An O atom (bonded to 1 In and 2 Ga; 3.20 Å from the defect) at an O vacancy holding one H (charge +1; as H on metal; the missing O was bonded to 2 In and 1 Ga; nearest metals Ga at 1.7 Å, In at 2.1 Å, In at 3.3 Å, In at 3.5 Å and Ga at 3.6 Å) in a-InGaZnO (In:Ga:Zn = 2:3:1) was studied in HSE06 on r²SCAN geometries (remark: such values missed their lab check; a learned potential made the glass), where its ¹⁷O quadrupole coupling C_Q (eQV_zz/h) equals 6.56 MHz.
Within rev-vdW-DF2, CH$_3$C(CH)O_ads on iridium (211) (remark: this method missed its lab check) is found to have a formation energy referenced to gas-phase CH$_4$, H$_2$O and H$_2$ of 1.79 eV.
Within r2SCAN, Ni on C's site in Ta2C in P-3m1 (remark: not checked against measurements) is found to have a solution energy of Ni relative to bulk Ni and diamond of 5.44 eV.
Within ωB97X-D3(BJ), gaseous SnF(OH)3⁻ (doublet, anion of: fluorotrihydroxotin) is found to have a r(Sn-F) of 2.084 Å, a shortest central atom–ligand distance d(Sn–O) of 2.005 Å, a max. central atom-ligand distance d(Sn-O) of 2.057 Å, a smallest F–Sn–O bond angle of 88 degrees, a widest F–Sn–O angle of 173 degrees and a smallest oxygen–tin–oxygen angle of 90 degrees.
Within r²SCAN + Boltzmann transport with a constant mean free path, LaPd2Sb2 in P4/nmm (r2SCAN structure) (remark: this method missed its lab check) is found to have an ordinary Hall effect (OHE) coefficient in a weak a-axis magnetic field at 295 K (negative for electrons) of 4.38 ×10⁻¹⁰ m³/C, an ordinary Hall coefficient R$_0$ in the low-field limit (T = 295 K, H ∥ c, negative for electrons) of -0.877 ×10⁻¹⁰ m³/C and an orientation-averaged normal Hall coefficient at 295 K (low field, negative for n-type conduction) of 2.63 ×10⁻¹⁰ m³/C.
Within LAK with a full core hole on r²SCAN geometries, an O atom (neighbours In at 2.14 Å (which has 6 O), In at 2.18 Å (5 O), In at 2.18 Å (6 O), In at 2.21 Å (5 O)) in amorphous In-Ga-Zn oxide (In:Ga:Zn = 3:1:1) (defect-free, quenched sample 1, 1 eV broadening, energy scale calibrated to ZnO's measured peak) (remark: such values missed their lab check; a learned potential made the glass) is found to have an O K-edge absorption onset at a cross section of 0.25 Mb of 531.62 eV, an absorption-weighted mean photon energy ⟨E⟩ at the O K edge from 528 to 548 eV of 538.44 eV, an energy of the 1st of 3 peaks in the oxygen K-edge X-ray absorption spectrum of 533.2 eV, an energy position of oxygen K-edge XANES peak 2 of 3 of 538.9 eV and an O K-edge XANES peak position (peak 3 of 3) of 545.8 eV.
antipolar orthorhombic (Pbca) HfO2 with Si on 6.25% of the cation sites (clamped to the polar phase's (001) plane at +3% biaxial strain, in its own lowest orientation, one quasi-random Hf30Si2O64 cell) was studied in r²SCAN+rVV10 (remark: not checked against measurements), where its shortest cell edge in the pseudocubic setting equals 4.866 Å, its intermediate pseudocubic lattice parameter equals 5.137 Å and its pseudocubic long-axis length equals 5.428 Å.
Within HSE06, O interstitial in amorphous In-Ga-Zn-O (In:Ga:Zn = 10:1:1) (site relaxing to a peroxide at q = 0, d(O–In) = 2.12 Å and d(O–Ga) = 2.15 Å on the first O, d(O–In) = 2.17, 2.18 Å on the second) (remark: a learned potential made the glass; not checked against measurements, and a related check on crystals missed; a single hole may be bound too weakly; one site in one model; a lower form of another sort isn't counted) is found to have an effective electron–electron correlation energy U of -0.73 eV.